Relaxed structures from a DFT study of the reaction Mo(CO)6* → Mo(CO)5* + CO* on Si-terminated tetragonal MoSi2(112) precovered with 6.1 Cl per nm²

They can include metastable forms and reference structures, such as a clean host or a free molecule. Learned potentials proposed many of the starting structures, and made any amorphous part.

A slab (Cl10Mo32Si80), relaxed in rev-vdW-DF2 with the first 64 atoms held:
122
Lattice="12.8556 0 0 -0.0108 12.8556 0 0 0 27.5" pbc="T T F"
Si 0.033 0.033 6
Si 6.461 0.033 6
Si 3.244 3.247 6
Si 9.672 3.247 6
Si 0.028 6.461 6
Si 6.456 6.461 6
Si 3.239 9.675 6
Si 9.667 9.675 6
Si 4.03 0.817 6.673
Si 10.458 0.817 6.673
Si 0.814 4.031 6.673
Si 7.242 4.031 6.673
Si 4.025 7.245 6.673
Si 10.453 7.245 6.673
Si 0.808 10.459 6.673
Si 7.236 10.459 6.673
Mo 1.63 1.631 7.321
Mo 8.058 1.631 7.321
Mo 4.841 4.845 7.321
Mo 11.269 4.845 7.321
Mo 1.624 8.059 7.321
Mo 8.052 8.059 7.321
Mo 4.836 11.273 7.321
Mo 11.263 11.273 7.321
Si 5.657 2.445 7.968
Si 12.085 2.445 7.968
Si 2.44 5.659 7.968
Si 8.868 5.659 7.968
Si 5.652 8.873 7.968
Si 12.079 8.873 7.968
Si 2.435 12.087 7.968
Si 8.863 12.087 7.968
Si 0.015 0.015 8.641
Si 6.443 0.015 8.641
Si 3.226 3.229 8.641
Si 9.654 3.229 8.641
Si 0.01 6.443 8.641
Si 6.438 6.443 8.641
Si 3.221 9.657 8.641
Si 9.649 9.657 8.641
Mo 4.042 0.829 9.289
Mo 10.47 0.829 9.289
Mo 0.826 4.043 9.289
Mo 7.253 4.043 9.289
Mo 4.037 7.257 9.289
Mo 10.465 7.257 9.289
Mo 0.82 10.471 9.289
Mo 7.248 10.471 9.289
Si 1.642 1.643 9.937
Si 8.069 1.643 9.937
Si 4.853 4.857 9.937
Si 11.281 4.857 9.937
Si 1.636 8.071 9.937
Si 8.064 8.071 9.937
Si 4.847 11.285 9.937
Si 11.275 11.285 9.937
Si 5.639 2.427 10.609
Si 12.066 2.427 10.609
Si 2.422 5.641 10.609
Si 8.85 5.641 10.609
Si 5.633 8.855 10.609
Si 12.061 8.855 10.609
Si 2.417 12.069 10.609
Si 8.845 12.069 10.609
Mo 3.231 3.235 11.246
Mo 6.436 6.443 11.246
Mo 0.025 0.018 11.259
Mo 6.445 0.02 11.26
Mo 9.669 3.222 11.294
Mo 0.007 6.445 11.254
Mo 3.215 9.67 11.269
Mo 9.659 9.66 11.259
Si 4.033 0.824 11.868
Si 0.804 4.021 11.858
Si 7.23 4.019 11.858
Si 4.009 7.247 11.851
Si 10.46 7.233 11.865
Si 7.211 10.461 11.856
Si 10.465 0.817 11.96
Si 0.83 10.455 12.005
Si 11.301 11.189 12.582
Si 1.652 1.67 12.738
Si 4.841 4.852 12.686
Si 11.265 4.852 12.738
Si 1.604 8.044 12.695
Si 8.037 8.072 12.726
Si 8.046 1.589 12.759
Si 4.835 11.269 12.754
Mo 5.623 2.432 13.125
Mo 2.437 5.631 13.126
Mo 8.819 5.669 13.114
Mo 5.623 8.841 13.123
Mo 8.826 12.014 13.142
Mo 12.123 2.436 13.157
Mo 12.01 8.782 13.18
Mo 2.411 12.105 13.177
Si 0.054 0.066 13.824
Si 3.295 3.264 13.831
Si 9.359 3.379 13.823
Si 0.07 6.419 13.82
Si 6.468 6.486 13.827
Si 3.287 9.546 13.833
Si 9.634 9.651 13.819
Si 6.478 0.033 13.854
Si 4.019 0.781 14.487
Si 0.93 3.914 14.45
Si 6.993 4.131 14.498
Si 4.081 7.08 14.479
Si 10.313 7.202 14.468
Si 7.211 10.342 14.463
Si 10.691 12.518 14.666
Si 1.731 10.884 15.143
Cl 10.702 2.642 15.347
Cl 0.018 9.558 15.445
Cl 0.923 3.914 16.543
Cl 4.123 1.024 16.563
Cl 7.067 4.119 16.588
Cl 4.053 7.12 16.566
Cl 10.4 7.197 16.557
Cl 7.228 10.324 16.552
Cl 10.871 12.222 16.719
Cl 2.263 11.003 17.123
